## TiPtSe2Te2 (Pm, monoclinic), neutral Ti vacancy (V_Ti), 24-atom cell
rev-vdW-DF2 results
density of states within about 0.4 eV of the Fermi level: 0.377 states/eV per atom